* HCOOH adsorbed on Ru(0001) precovered with 1.3 dmbd per nm², 1.59 nm² cell, dmbd: 2,3-dimethylbutadiene: rev-vdW-DF2 net Bader charge on the adsorbate -0.11 e, work function change on adsorption -0.18 eV, highest harmonic wavenumber of the adsorbate 2979 cm-1
* COOH adsorbed on F-precovered Ir(211) with 12.8 F atoms per nm², 1.09 nm² of surface per periodic cell: rev-vdW-DF2 net Bader charge on the adsorbate 0.04 e, work function change on adsorption 0.07 eV, highest harmonic wavenumber of the adsorbate 3023 cm-1
* adsorbed Al(CH2CHCH2)(C2H5) on Al-terminated NiAl(100): rev-vdW-DF2 (remark: some starts fell apart, so it may be short-lived) net Bader charge on the adsorbate -1.73 e, work function change on adsorption (one adsorbate per 1.0 nm²) -0.04 eV, highest harmonic wavenumber of the adsorbate 2976 cm-1
* MoO2Cl adsorbed on Si-terminated Mo3Si(110) precovered with 8.9 O per nm², 1.35 nm² of surface per periodic cell: rev-vdW-DF2 (remark: the surface itself rearranges; the layer rearranges into a higher form than its reference, and a lower one may exist; the layer has a lower arrangement that the search missed) net Bader charge on the adsorbate -1.78 e, work function change on adsorption 0.33 eV, highest harmonic wavenumber of the adsorbate 662 cm-1
* RhO(cod) adsorbed on Rh(100), cod: 1,5-cyclooctadiene: rev-vdW-DF2 net Bader charge on the adsorbate -0.34 e, work function change on adsorption (one adsorbate per 1.82 nm²) -0.77 eV, highest harmonic wavenumber of the adsorbate 3025 cm-1